With MACE-MPA-0 (machine-learned potential), we obtain for Ga<sub>2</sub>InN<sub>3</sub> (space group P3m1, No. 156) (-2.4% uniaxial strain parallel to [1-100]) an energy relative to the unstrained structure of 4.672 meV per atom and a uniaxial stress (tension positive) of -4.755 GPa. With PET-MAD-S 1.6 (machine-learned potential), we obtain for a sheet of Pt<sub>2</sub>S<sub>2</sub>SeSnTe<sub>3</sub> (uniaxial Δa/a<sub>0</sub> = -2.4%, with a the shortest lattice vector) an energy relative to the unstrained structure of 4.800 meV per atom and a σ<sub>2D</sub> (uniaxial, tensile positive) of -1.524 N/m. With DFT (LDA), we obtain for MoSe<sub>4</sub>Ti (space group P-6m2, No. 187) (uniaxial strain ∥ [0001]: +2%, transverse dimensions constant) an energy relative to the unstrained structure of 0.981 meV per atom and a uniaxial stress (tension positive) of 0.805 GPa. With EAM (force field), we obtain for Ni3CuAl4 (space group R-3m) (-1% biaxial strain in the (0001) plane) an energy relative to the unstrained structure of 1.582 meV per atom and a ⟨σ<sub>∥</sub>⟩ (tension positive) of -1.954 GPa. With CHGNet 0.3.0 (machine-learned potential), we obtain for Hg<sub>5</sub>S<sub>3</sub>SeTe (space group R3m, No. 160) (-4.5% (0001) biaxial strain, out-of-plane dimension fixed) an energy relative to the unstrained structure of 37.47 meV per atom and a ⟨σ<sub>∥</sub>⟩ (tension positive) of -5.248 GPa. With DFT (LDA), we obtain for Mo<sub>2</sub>SeTe<sub>3</sub> (space group P3m1, No. 156) (-2% uniaxial strain parallel to [0001]) an energy relative to the unstrained structure of 2.001 meV per atom and a uniaxial stress (tension positive) of -1.288 GPa. Calculations on Au4In7Bi (space group Amm2) (+0.8% biaxial strain in the (100) plane) with PET-OMat-S (machine-learned potential) yield an energy relative to the unstrained structure of 0.568 meV per atom and a ⟨σ<sub>∥</sub>⟩ (tension positive) of 0.442 GPa. With PET-OMat-S+D3(BJ) (machine-learned potential), we obtain for Zn2SeTe (space group Pm) (-0.75% biaxial strain in the (001) plane) an energy relative to the unstrained structure of 0.940 meV per atom and a ⟨σ<sub>∥</sub>⟩ (tension positive) of -0.833 GPa.